{"compound": "BaMnO5Sr2", "space_group": "I4/mcm", "method": "r2SCAN+U shifted to the HSE06 gap", "onset of direct absorption at 1 per μm [eV]": 2.77, "computed onset above band gap [eV]": 0.06, "onset of direct absorption at 10 per μm [eV]": 2.93, "direct absorption at 589 nm [per μm]": 0.00, "efficiency of an ideal solar cell 0.5 μm thick by direct absorption [%]": 7.2}
{"compound": "GdKMgS3", "space_group": "P21/m", "method": "r2SCAN+rVV10 shifted to the HSE06 gap", "onset of direct absorption at 1 per μm [eV]": 3.97, "computed onset above band gap [eV]": 0.25, "onset of direct absorption at 10 per μm [eV]": 4.12, "direct absorption at 589 nm [per μm]": 0.00, "efficiency of an ideal solar cell 0.5 μm thick by direct absorption [%]": 0.1}
{"compound": "KTl2In3F12", "space_group": "R-3m", "method": "r2SCAN shifted to the HSE06 gap", "onset of direct absorption at 1 per μm [eV]": 5.29, "computed onset above band gap [eV]": 0.15, "onset of direct absorption at 10 per μm [eV]": 5.56, "direct absorption at 589 nm [per μm]": 0.00, "efficiency of an ideal solar cell 0.5 μm thick by direct absorption [%]": 0.0}
{"compound": "B2S5Sr2", "space_group": "P1", "method": "r2SCAN+rVV10 shifted to the HSE06 gap", "onset of direct absorption at 1 per μm [eV]": 3.72, "computed onset above band gap [eV]": 0.07, "onset of direct absorption at 10 per μm [eV]": 4.12, "direct absorption at 589 nm [per μm]": 0.00, "efficiency of an ideal solar cell 0.5 μm thick by direct absorption [%]": 0.4}
{"compound": "Tl2VCl4", "space_group": "I4/mmm", "method": "r2SCAN+U+rVV10 shifted to the HSE06 gap", "onset of direct absorption at 1 per μm [eV]": 3.77, "computed onset above band gap [eV]": 0.38, "onset of direct absorption at 10 per μm [eV]": 5.09, "direct absorption at 589 nm [per μm]": 0.00, "efficiency of an ideal solar cell 0.5 μm thick by direct absorption [%]": 0.5}
{"compound": "InNbO4", "space_group": "C2/m", "method": "r2SCAN shifted to the HSE06 gap", "onset of direct absorption at 1 per μm [eV]": 5.45, "computed onset above band gap [eV]": 0.39, "onset of direct absorption at 10 per μm [eV]": 5.62, "direct absorption at 589 nm [per μm]": 0.00, "efficiency of an ideal solar cell 0.5 μm thick by direct absorption [%]": 0.0}
{"compound": "O6SbTaTi", "space_group": "P-1", "method": "r2SCAN shifted to the HSE06 gap", "onset of direct absorption at 1 per μm [eV]": 3.76, "computed onset above band gap [eV]": 0.08, "onset of direct absorption at 10 per μm [eV]": 4.07, "direct absorption at 589 nm [per μm]": 0.00, "efficiency of an ideal solar cell 0.5 μm thick by direct absorption [%]": 0.3}
{"compound": "LiMgNaO2", "space_group": "P3m1", "method": "r2SCAN shifted to the HSE06 gap", "onset of direct absorption at 1 per μm [eV]": 4.70, "computed onset above band gap [eV]": 0.06, "onset of direct absorption at 10 per μm [eV]": 5.96, "direct absorption at 589 nm [per μm]": 0.00, "efficiency of an ideal solar cell 0.5 μm thick by direct absorption [%]": 0.0}
{"compound": "B2O6PoSr", "space_group": "R-3", "method": "r2SCAN shifted to the HSE06 gap", "onset of direct absorption at 1 per μm [eV]": 4.90, "computed onset above band gap [eV]": 0.03, "onset of direct absorption at 10 per μm [eV]": 5.04, "direct absorption at 589 nm [per μm]": 0.00, "efficiency of an ideal solar cell 0.5 μm thick by direct absorption [%]": 0.0}
{"compound": "C9H11FN6O2", "space_group": "P-1", "method": "r2SCAN+rVV10 shifted to the HSE06 gap", "onset of direct absorption at 1 per μm [eV]": 4.26, "computed onset above band gap [eV]": 0.03, "onset of direct absorption at 10 per μm [eV]": 4.40, "direct absorption at 589 nm [per μm]": 0.00, "efficiency of an ideal solar cell 0.5 μm thick by direct absorption [%]": 0.0}
{"compound": "C9H14N2O2S", "space_group": "P-1", "method": "r2SCAN+rVV10 shifted to the HSE06 gap", "onset of direct absorption at 1 per μm [eV]": 3.67, "computed onset above band gap [eV]": 0.09, "onset of direct absorption at 10 per μm [eV]": 3.68, "direct absorption at 589 nm [per μm]": 0.00, "efficiency of an ideal solar cell 0.5 μm thick by direct absorption [%]": 0.6}
{"compound": "C4Cs2N4Pt", "space_group": "Imma", "method": "r2SCAN shifted to the HSE06 gap", "onset of direct absorption at 1 per μm [eV]": 4.00, "computed onset above band gap [eV]": 0.00, "onset of direct absorption at 10 per μm [eV]": 4.11, "direct absorption at 589 nm [per μm]": 0.00, "efficiency of an ideal solar cell 0.5 μm thick by direct absorption [%]": 0.0}
{"compound": "BaGeO6W", "space_group": "P-31c", "method": "r2SCAN shifted to the HSE06 gap", "onset of direct absorption at 1 per μm [eV]": 4.49, "computed onset above band gap [eV]": 0.65, "onset of direct absorption at 10 per μm [eV]": 4.94, "direct absorption at 589 nm [per μm]": 0.00, "efficiency of an ideal solar cell 0.5 μm thick by direct absorption [%]": 0.0}
{"compound": "C7H6CoN4", "space_group": "C2/c", "method": "r2SCAN+rVV10 shifted to the HSE06 gap", "onset of direct absorption at 1 per μm [eV]": 4.13, "computed onset above band gap [eV]": 0.02, "onset of direct absorption at 10 per μm [eV]": 4.19, "direct absorption at 589 nm [per μm]": 0.00, "efficiency of an ideal solar cell 0.5 μm thick by direct absorption [%]": 0.0}
{"compound": "C12H12Br2CdN2O2", "space_group": "P-1", "method": "r2SCAN+rVV10 shifted to the HSE06 gap", "onset of direct absorption at 1 per μm [eV]": 3.72, "computed onset above band gap [eV]": 0.25, "onset of direct absorption at 10 per μm [eV]": 3.85, "direct absorption at 589 nm [per μm]": 0.00, "efficiency of an ideal solar cell 0.5 μm thick by direct absorption [%]": 0.5}
{"compound": "SrFeF5", "space_group": "Cm", "method": "r2SCAN+U shifted to the HSE06 gap", "onset of direct absorption at 1 per μm [eV]": 5.28, "computed onset above band gap [eV]": 0.20, "onset of direct absorption at 10 per μm [eV]": 6.13, "direct absorption at 589 nm [per μm]": 0.00, "efficiency of an ideal solar cell 0.5 μm thick by direct absorption [%]": 0.0}
{"compound": "Cs2O7P2Rb2", "space_group": "C2/m", "method": "r2SCAN shifted to the HSE06 gap", "onset of direct absorption at 1 per μm [eV]": 7.15, "computed onset above band gap [eV]": 0.97, "onset of direct absorption at 10 per μm [eV]": 7.69, "direct absorption at 589 nm [per μm]": 0.00, "efficiency of an ideal solar cell 0.5 μm thick by direct absorption [%]": 0.0}
{"compound": "AlKTe2", "space_group": "C2/c", "method": "r2SCAN+rVV10 shifted to the HSE06 gap", "onset of direct absorption at 1 per μm [eV]": 3.17, "computed onset above band gap [eV]": 0.33, "onset of direct absorption at 10 per μm [eV]": 3.78, "direct absorption at 589 nm [per μm]": 0.00, "efficiency of an ideal solar cell 0.5 μm thick by direct absorption [%]": 2.8}
{"compound": "MnIn2Cl2F2", "space_group": "C2/m", "method": "r2SCAN+U+rVV10 shifted to the HSE06 gap", "onset of direct absorption at 1 per μm [eV]": 3.07, "computed onset above band gap [eV]": 0.33, "onset of direct absorption at 10 per μm [eV]": 3.21, "direct absorption at 589 nm [per μm]": 0.00, "efficiency of an ideal solar cell 0.5 μm thick by direct absorption [%]": 3.3}
{"compound": "Cl4Cu2KTl", "space_group": "I222", "method": "r2SCAN shifted to the HSE06 gap + spin-orbit coupling", "onset of direct absorption at 1 per μm [eV]": 3.84, "computed onset above band gap [eV]": 0.44, "onset of direct absorption at 10 per μm [eV]": 4.15, "direct absorption at 589 nm [per μm]": 0.00, "efficiency of an ideal solar cell 0.5 μm thick by direct absorption [%]": 0.5}
{"compound": "C6H9Br2IN2", "space_group": "P-1", "method": "r2SCAN+rVV10 shifted to the HSE06 gap", "onset of direct absorption at 1 per μm [eV]": 3.12, "computed onset above band gap [eV]": 0.11, "onset of direct absorption at 10 per μm [eV]": 3.33, "direct absorption at 589 nm [per μm]": 0.00, "efficiency of an ideal solar cell 0.5 μm thick by direct absorption [%]": 3.2}
{"compound": "Al6B4Cu2O17", "space_group": "Cm", "method": "r2SCAN shifted to the HSE06 gap", "onset of direct absorption at 1 per μm [eV]": 4.15, "computed onset above band gap [eV]": 0.02, "onset of direct absorption at 10 per μm [eV]": 4.22, "direct absorption at 589 nm [per μm]": 0.00, "efficiency of an ideal solar cell 0.5 μm thick by direct absorption [%]": 0.0}
{"compound": "Y4Ge3S12", "space_group": "R3c", "method": "r2SCAN shifted to the HSE06 gap", "onset of direct absorption at 1 per μm [eV]": 3.13, "computed onset above band gap [eV]": 0.18, "onset of direct absorption at 10 per μm [eV]": 3.61, "direct absorption at 589 nm [per μm]": 0.00, "efficiency of an ideal solar cell 0.5 μm thick by direct absorption [%]": 3.2}
{"compound": "BrCl3Ti2", "space_group": "Pmn21", "method": "r2SCAN+U+rVV10 shifted to the HSE06 gap", "onset of direct absorption at 1 per μm [eV]": 2.81, "computed onset above band gap [eV]": 0.22, "onset of direct absorption at 10 per μm [eV]": 2.87, "direct absorption at 589 nm [per μm]": 0.00, "efficiency of an ideal solar cell 0.5 μm thick by direct absorption [%]": 5.2}